According to HSE06 ΔSCF on r2SCAN+rVV10 geometries, an Al atom (bonded to C, and to 2 O of the surface) of intact adsorbed AlMe on hydroxylated (0001) surface of α-Al2O3 with a bridging OH density of 15.3 nm⁻² (coverage 0.73 × 10¹⁴ cm⁻²) (remark: not checked against measurements; at best metastable, as a reacted form is lower; a bond of the surface opens) has a core-level Al 2p3/2 binding-energy shift (relative to Al bonded to C in gaseous AlMe) of -4.83 eV.